DFT results

We ran HSE12s+SOC on FeC6Sn2N6 (P-3) and found that its calculated band gap is 4.89 eV. We ran SevenNet-l3i5 (machine-learned potential) on the Se(Sn) defect in rock-salt SnTe (#225) (1 out of 16) and found that its substitutional energy is 1.22 eV. We ran HISS on Sc3Cu2Ga9 (#71) and found that its DOS near EF (about ±0.4 eV) is 0.271 states/eV per atom. When the (11-20) CaLaRh4In2 surface (#187) (6.8 Å slab) is calculated with HSE (remark: doubtful: it includes the strain energy of another functional's geometry), the surface energy per unit area is 1.15 J/m². When Co2Al3 (#166) is calculated with MACE-MPA-0 (machine-learned potential), the arithmetic mean of the Voigt and Reuss shear moduli is 55.41 GPa, the Young's modulus (Voigt–Reuss–Hill average) is 145.4 GPa, the c11 is 196.0 GPa, the c12 is 94.00 GPa, the c13 is 73.42 GPa and the c33 is 295.7 GPa. When the (11-20) CsFeGaF6 surface (#149) (8.1 Å slab) is calculated with HSE, the max. atomic spin moment ms is 3.614 μ_B. When a neutral Si vacancy (site 2 of 3) in SnGe8Si3 (Pmm2) (24-atom cell, from the pure elements) is calculated with PET-MAD-S 1.6 (machine-learned potential), the formation energy is 3.13 eV. We ran r²SCAN on the (11-20) AlTiSiN surface (#186) (5.7 Å slab) (remark: doubtful: the cells may differ in a second way, such as a distortion that only some of them made, so their differences needn't come from the stated change) and found that its nearest-neighbor distance averaged over all atoms is 2.052 Å and its shortest interatomic distance is 1.746 Å. When Cs4K3RbHg4Te4 (#16) is calculated with HSE, the heat of formation is -0.83 eV atom⁻¹. We ran HSE12s on Zr substituting for Ti in TiBi4 (C2/c) (1 in 6) and found that its DOS near EF (about ±0.4 eV) is 0.534 states/eV per atom. When Li substituting for Sn in D019 Ti3Sn (P63/mmc) (1 in 6) is calculated with r2SCAN+D3(BJ)+SOC, the DOS near EF (about ±0.4 eV) is 1.020 states/eV per atom. When the neutral Vac(Zn) defect in Cd2ZnSeTe2 (#119) (30-atom cell, μi = μi(pure element)) is calculated with HSE (remark: doubtful: it includes the strain energy of another functional's geometry), the formation energy is 3.51 eV. When the Li(Ta) defect in Ba2LaTaO6 (#148) (1 out of 4) is calculated with GGA-PBEsol, the M_tot per cell is 4 μ_B and the max. atomic spin moment ms is 0.462 μ_B. When the neutral Rb(i) defect in Rb4CuSi2O7 (#2) (28-atom cell, μi = μi(pure element)) is calculated with r²SCAN, the formation energy is 0.04 eV. We ran GGA-PBEsol on the neutral Vac(Si) defect in Ti4SiC2S (#187) (cell size N_atoms = 32) and found that its DOS near EF (about ±0.4 eV) is 0.407 states/eV per atom. We ran r²SCAN on Ti2VSi2Ge (Cmmm) and found that its bulk modulus B0 is 146 GPa. We ran GGA-PBEsol on the Sr(Ba) defect in Ba2Zn2SiSn (#187) (1 out of 8) and found that its length of lattice vector a is 4.465 Å, its c-axis length is 9.699 Å, its average bond length at the dopant site (12 nearest neighbors) is 3.511 Å and its change in average atomic volume is -1.242 %. We ran r²SCAN on the (100) U2SbN2 surface (#139) (7.6 Å slab) and found that its net spin moment is 0.29 μ_B/atom. When a neutral Pt vacancy (site 1 of 5) in NbMoPt14 (P4/mmm) (32-atom cell, from the pure elements) is calculated with HSE (remark: doubtful: it includes the strain energy of another functional's geometry), the formation energy is 1.34 eV. When Mg2HfTiO6 (R3) is calculated with HSE, the calculated band gap is 5.11 eV. We ran HSE on PtZnAg7 (#44) and found that its calculated band gap is 0.00 eV. We ran GGA-PBEsol on the (010) surface of MnFeS3 (P21/m) (11.3 Å film) (remark: doubtful) and found that its calculated band gap is 0.00 eV. We ran PET-OMat-S (machine-learned potential) on the Al(Pd) defect in PdNiGe (#129) (1 out of 8) and found that its substitutional energy is 1.20 eV. We ran HSE on the (001) VNiGe surface (#62) (10.5 Å slab) and found that its DOS near EF (about ±0.2 eV) is 0.543 states/eV per atom.